Simulation summary

Compound  Space group  Theory  Result
Tl4TeSe3  #15  r²SCAN+rVV10  ρ_calc 7.96 g/cm³; decomposition energy (negative if stable) 54 meV atom⁻¹; E_coh 2.78 eV/atom
Mn3Se2S4  #61  r²SCAN  ρ_calc 4.22 g/cm³; decomposition energy (negative if stable) 87 meV atom⁻¹; E_coh 3.62 eV/atom
Fe3O8  #166  r²SCAN+U  ρ_calc 4.12 g/cm³; decomposition energy (negative if stable) 257 meV atom⁻¹; electronic density of states at the Fermi level N(EF) 0.06 per eV per atom
Rh2ScSi2  #139  r²SCAN  ρ_calc 6.63 g/cm³; decomposition energy (negative if stable) -42 meV atom⁻¹; E_coh 5.93 eV/atom; electronic density of states at the Fermi level N(EF) 0.41 per eV per atom